Calculated properties

stack of monoclinic HfO2(010) between TiN(001) electrodes with 7.5 more O per nm² by LAK (remark: one small model of the interface) -> net electron gain of the electrode per interface area, Bader partitioning -8.46 per nm²
stack of monoclinic HfO2(010) between Mo(110) electrodes with 5.6 more O per nm² by HSE (remark: one small model of the interface) -> net electron gain of the electrode per interface area, Bader partitioning -7.28 per nm²
amorphous HfO2 between (110)-oriented tungsten electrodes by HSE (remark: one small model of the interface) -> net electron gain of the electrode per interface area, Bader partitioning -1.78 per nm²
MIM capacitor stack with an amorphous HfO2 dielectric and TaN(001) electrodes by HSE (remark: one small model of the interface) -> net electron gain of the electrode per interface area, Bader partitioning -1.07 per nm²